Simulation summary

r²SCAN run on La2NiPdZn4 (Amm2, no. 38) finished: enthalpy of formation = -0.51 eV/atom
r²SCAN run on HfZr6Nb (Amm2, no. 38) finished: C11 = 148 GPa, C12 = 100 GPa, C13 = 66.9 GPa, C22 = 119 GPa, C23 = 86.4 GPa, C33 = 149 GPa
r²SCAN run on Zn2Ga4Sn (C2/m, no. 12) finished: Re(ε) at 633 nm = -50, imaginary part of the relative permittivity at 633 nm = 34
r2SCAN+rVV10 shifted to the HSE06 gap run on C22H40N6NiO2 (P-1, no. 2) finished: direct optical absorption onset E_onset at 1 μm⁻¹ = 5.86 eV, calculated E_onset − Eg = 0.98 eV, direct optical absorption onset E_onset at 10 μm⁻¹ = 7.03 eV, direct absorption coefficient at 589 nm = 0.00 per μm, ideal PCE at 0.5 μm absorber thickness (direct transitions only) = 0.0 %
r2SCAN+U run on Ca2TiMoO6 (P-1, no. 2) finished: C44 = 100 GPa, C55 = 84.2 GPa, C66 = 109 GPa, C14 = 3.3 GPa, C15 = 2.8 GPa, C16 = 8.5 GPa
r²SCAN run on Zr6Ir7Ga16 (Fm-3m, no. 225) finished: number of electrons in occupied 4d states per Zr atom = 3.1, EF-referenced center of mass of the occupied Zr 4d partial DOS = -2.03 eV, number of electrons in occupied 5d states per Ir atom = 8.1, EF-referenced center of mass of the occupied Ir 5d partial DOS = -3.05 eV, number of electrons in occupied 4s states per Ga atom = 1.0, EF-referenced center of mass of the occupied Ga 4s partial DOS = -7.33 eV
r²SCAN run on ScMg2Au2 (Pmmn, no. 59) finished: reflectivity at 450 nm = 53 %, reflectivity at 550 nm = 60 %, reflectivity at 633 nm = 61 %, reflectivity at 650 nm = 61 %
r²SCAN run on Ag3Zn4Ga (P4/mmm, no. 123) finished: mean Bader effective charge QB of Ag = -0.22 e, mean Bader effective charge QB of Zn = 0.20 e, mean Bader effective charge QB of Ga = -0.11 e
HSE06 run on C3H5N3O5Sr (Ima2) finished: calculated min. direct gap = 5.98 eV, calculated SOC-corrected band gap = 5.98 eV
r²SCAN run on Cr3RuRh2 (P4/mmm, no. 123) finished: ħω_p (intraband, unscreened) = 4.91 eV, minimum Drude plasma frequency over polarization directions = 4.48 eV, lowest plasmon excitation energy = 10.75 eV, −ε1/ε2 at 633 nm = 0.66, total solar absorptance of an opaque surface = 30 %, visible light transmittance of a 10 nm film = 20 %
r²SCAN run on CaCo5Si3 (Cmcm, no. 63) finished: Ca-3d N(EF) per eV per Ca atom = 0.24, Co-3d N(EF) per eV per Co atom = 0.51, Si-3p N(EF) per eV per Si atom = 0.25
r2SCAN+rVV10 run on KHIBr (Pm, no. 6) finished: electric field gradient Vzz at K = 1.10 ×10²¹ V/m², quadrupole asymmetry parameter for potassium = 0.62, magnitude of the K quadrupole coupling constant = 1.60 MHz, highest-frequency K NQR line = 0.852 MHz, electric field gradient Vzz at H = 1.07 ×10²¹ V/m², quadrupole asymmetry parameter for hydrogen = 0.01
r2SCAN+rVV10 run on Bi2SnS4 (C2/m, no. 12) finished: CBM effective mass = 0.29 m0
r²SCAN run on CsBiO2 (C2/c, no. 15) finished: Pugh ratio (K/G) = 1.91, longitudinal sound velocity = 2.50 km/s, transverse acoustic velocity = 1.39 km/s, vm = 1.54 km/s, Debye temp. = 158 K, κph,min = 0.35 W/mK
r²SCAN run on AgAlSe2 (R-3m) finished: splitting of the top two valence bands = 0.18 eV
r2SCAN+rVV10 run on CaLaAgSe2S (Cmcm) finished: electron density-of-states effective mass = 1.1 m0, NC (300 K) = 3.1e+19 cm^-3, energy distance from the lowest conduction band to the next = 0.08 eV, effective hole mass = 1.2 m0, mdh* = 1.1 m0, hole effective density of states (Nv) at 300 K = 2.9e+19 cm^-3
r2SCAN+U run on V3Si2O8 (Pc) finished: Pugh ratio (K/G) = 1.88, longitudinal sound velocity = 8.64 km/s, transverse acoustic velocity = 4.82 km/s, vm = 5.36 km/s, Debye temp. = 738 K, κph,min = 2.2 W/mK
r²SCAN run on TiPd4Zn2Sn (P4/mmm) finished: Re(ε) at 633 nm = -3.7, imaginary part of the relative permittivity at 633 nm = 25
r²SCAN run on V2Ir3Pt3 (P-6m2, no. 187) finished: first-neighbor distance r(V–Ir) = 2.69 Å, first-neighbor distance r(V–Pt) = 2.69 Å
r²SCAN run on Cu2Au4Al3 (C2/c) finished: density of states at the Fermi level = 0.27 per eV per atom
r2SCAN+U run on MgV3O4F4 (Pm, no. 6) finished: calculated min. direct gap = 0.66 eV
r²SCAN run on Cr5RhIr6 (Immm) finished: magnetic moment per atom = 0.00 μ_B/atom
r²SCAN run on CrNiB3 (Cmcm, no. 63) finished: C44 = 171 GPa, C55 = 140 GPa, C66 = 146 GPa
r²SCAN run on Ta2Nb5Ir (I4/mmm, no. 139) finished: ε″ (interband, 0.5 eV) = 73, ε″ (interband, 0.75 eV) = 70, ε″ (interband, 1 eV) = 51, ε″ (interband, 1.25 eV) = 42, ε″ (interband, 1.5 eV) = 35, ε″ (interband, 2 eV) = 29